Computed values

According to r2SCAN meta-GGA, the (100) surface of NbSiAs (space group P4/nmm) (ending in half a plane of NbSiAs over NbSiAs) has a surface energy of 2.05 J/m2.
According to r2SCAN meta-GGA, the perovskite YGaO3 (001) surface (space group Pnma) (outermost layer O, subsurface 2 O and Y) has a surface energy of 1.56 J/m2.
According to r2SCAN meta-GGA, the (001) facet of barium copper oxide (BaCuO2) (space group Cmcm) (outermost layer BaCuO2, subsurface BaCuO2, pattern: 2 of 2 that end so) has a surface energy of 0.75 J/m2.
According to r2SCAN+rVV10, the ScAsS3 (103) surface (space group Pnma) (outermost layer S, subsurface As, S, 2 S, S, ScS and ScAs) has a surface energy of 0.26 J/m2.
According to r2SCAN+rVV10, the (100) facet of Sr-Pd-Pt-Bi compound SrPdPtBi2 (space group P2_1/m) (outermost layer Bi, subsurface SrPdBi) has a surface energy of 0.70 J/m2.
At the r2SCAN meta-GGA level, the Sr2VO4Cl (100) surface (space group Pbcm) (outermost layer Cl, subsurface Sr) shows a surface energy of 0.41 J/m2.
According to r2SCAN meta-GGA, the (001) facet of zirconium iridium silicide (ZrIrSi) (space group Pnma) (outermost layer Ir, subsurface Si) has a surface energy of 2.46 J/m2.
At the r2SCAN meta-GGA level, the (110) facet of rubidium gold oxide (RbAuO) (space group I4/mmm) (outermost layer Rb2AuO2, subsurface 2 Au) shows a surface energy of 0.23 J/m2.
At the r2SCAN+U level, the calcite-type CrBO3 (01-12) surface (outermost layer a half-occupied layer of BO, subsurface O) shows a surface energy of 1.62 J/m2.
At the r2SCAN meta-GGA level, the Ba2UO2(PO4)2 (111) surface (space group P-1) (outermost layer 2 O, subsurface 4 O) shows a surface energy of 0.48 J/m2.
According to r2SCAN meta-GGA, the CrB-type MnB (111) surface (outermost layer B, subsurface Mn) has a surface energy of 2.39 J/m2.
According to r2SCAN meta-GGA, the SrMgSbF (101) surface (space group P4/nmm) (outermost layer Sr, subsurface MgF) has a surface energy of 0.59 J/m2.